Crystal  Symmetry  measured  Theory  Calculated band gap [eV]
AlN  No. 194  AlN (adamantine, P63mc): band gap = 6.2 eV (300 K)  MS2  1.99